DFT results

non-crystalline InGaZnO4 formed by cooling at 270 kelvin per picosecond, O vacancy holding one H (charge 0; as H on metal; the missing O was bonded to 2 In and 1 Ga; nearest metals Ga at 1.7 Å, In at 2.3 Å, In at 3.3 Å, Ga at 3.5 Å and Zn at 3.7 Å) by LAK on r2SCAN geometries (remark: not checked against measurements; a learned potential made the glass; this form is never the stable one in HSE06) → rms EPR linewidth ΔB_rms (whole pattern, In, Ga and H hyperfine structure) 757.4 mT, standard deviation of the full EPR spectrum due to In, Ga and H hyperfine splittings excluding the largest-contributing nucleus 8.7 mT, participation ratio P of the spin distribution (~170-atom cell, whole cell = 1) 0.024
amorphous oxide of In and Ga in the atomic ratio 1:1, O vacancy (charge +1; the missing O was bonded to 1 In and 2 Ga; nearest metals Ga at 1.7 Å, Ga at 2.0 Å, In at 2.3 Å, In at 3.5 Å and In at 3.5 Å) by LAK on r2SCAN geometries (remark: not checked against measurements; a learned potential made the glass; this form is never the stable one in HSE06) → rms EPR linewidth ΔB_rms (whole pattern, In, Ga and H hyperfine structure) 68.1 mT, standard deviation of the full EPR spectrum due to In, Ga and H hyperfine splittings excluding the largest-contributing nucleus 34.1 mT, participation ratio P of the spin distribution (~180-atom cell, whole cell = 1) 0.044
amorphous In-Ga-Zn-O (In:Ga:Zn = 2:3:1), O vacancy holding one H (charge 0; with one electron trapped on metals) by HSE06 on r2SCAN geometries (remark: not checked against measurements; a learned potential made the glass; such forms are almost never the stable ones; some sites may ionize in a larger cell) → SD of the complete ESR hyperfine pattern from In, Ga and H (8-site average) 253.0 mT, rms width of the whole ESR spectrum from In, Ga and H hyperfine splittings (smallest of 8 sites) 65.4 mT, second-moment width √M_2 of the whole EPR spectrum from In, Ga and H hyperfine couplings (highest of 8 sites) 626.0 mT, site-to-site scatter (1σ, 8 sites) in the standard deviation of the entire EPR pattern arising from In, Ga and H hyperfine interactions 192.9 mT
amorphous oxide of Ga and Zn in the atomic ratio 1:2, O vacancy (charge +1; the missing O was bonded to 1 Ga and 2 Zn; nearest metals Ga at 1.8 Å, Zn at 2.1 Å, Zn at 2.3 Å, Zn at 3.2 Å and Ga at 3.4 Å) by DFT-r2SCAN (remark: not checked against measurements; a learned potential made the glass; it may ionize in a larger cell; this form is never the stable one in HSE06) → rms EPR linewidth ΔB_rms (whole pattern, In, Ga and H hyperfine structure) 61.1 mT, standard deviation of the full EPR spectrum due to In, Ga and H hyperfine splittings excluding the largest-contributing nucleus 4.9 mT, participation ratio P of the spin distribution (~160-atom cell, whole cell = 1) 0.064
amorphous Ga2O3 (a-Ga2O3), interstitial H (charge 0; with one electron trapped on metals) by HSE06 on r2SCAN geometries (remark: not checked against measurements; a learned potential made the glass; such forms are almost never the stable ones; some sites may ionize in a larger cell) → SD of the complete ESR hyperfine pattern from In, Ga and H (4-site average) 114.5 mT, rms width of the whole ESR spectrum from In, Ga and H hyperfine splittings (smallest of 4 sites) 101.0 mT, second-moment width √M_2 of the whole EPR spectrum from In, Ga and H hyperfine couplings (highest of 4 sites) 132.9 mT, site-to-site scatter (1σ, 4 sites) in the standard deviation of the entire EPR pattern arising from In, Ga and H hyperfine interactions 13.8 mT
amorphous In-Ga-Zn-O (In:Ga:Zn = 1:3:2), O vacancy holding two H (charge +1; as two H on metals; the missing O was bonded to 1 In, 1 Ga and 2 Zn; nearest metals Ga at 1.7 Å, Zn at 1.9 Å, Zn at 2.3 Å, In at 2.8 Å and Zn at 3.5 Å) by LAK on r2SCAN geometries (remark: not checked against measurements; a learned potential made the glass; this form is never the stable one in HSE06) → rms EPR linewidth ΔB_rms (whole pattern, In, Ga and H hyperfine structure) 19.8 mT, standard deviation of the full EPR spectrum due to In, Ga and H hyperfine splittings excluding the largest-contributing nucleus 4.0 mT, participation ratio P of the spin distribution (~170-atom cell, whole cell = 1) 0.020
amorphous In-Ga-Zn-O (In:Ga:Zn = 5:1:6), O vacancy holding two H (charge +1; as two H on metals; the missing O was bonded to 2 In and 1 Ga; nearest metals Ga at 1.7 Å, In at 2.1 Å, Zn at 3.1 Å, In at 3.3 Å and Zn at 3.3 Å) by LAK on r2SCAN geometries (remark: not checked against measurements; a learned potential made the glass; the structure isn't a minimum in HSE06; this form is never the stable one in HSE06) → rms EPR linewidth ΔB_rms (whole pattern, In, Ga and H hyperfine structure) 18.5 mT, standard deviation of the full EPR spectrum due to In, Ga and H hyperfine splittings excluding the largest-contributing nucleus 9.8 mT, participation ratio P of the spin distribution (~160-atom cell, whole cell = 1) 0.037
amorphous oxide of Ga and Zn in the atomic ratio 5:1, interstitial H (charge 0; as H on metal; nearest metals Zn at 1.9 Å, Ga at 1.9 Å, Ga at 2.2 Å, Ga at 2.9 Å and Zn at 2.9 Å) by HSE06 on r2SCAN geometries (remark: not checked against measurements; a learned potential made the glass; this form is never the stable one in HSE06) → rms EPR linewidth ΔB_rms (whole pattern, In, Ga and H hyperfine structure) 20.3 mT, standard deviation of the full EPR spectrum due to In, Ga and H hyperfine splittings excluding the largest-contributing nucleus 4.5 mT, participation ratio P of the spin distribution (~170-atom cell, whole cell = 1) 0.029